Simulation summary

| compound | space group | theory | a-axis length [Å] | c [Å] | mass per unit volume [g/cm^3] | average nearest-neighbor distance [Å] |
|---|---|---|---|---|---|---|
| Fe₆BGe₂ | P-62m | GGA-PBEsol | 6.226 | 2.944 | 8.253 | 2.248 |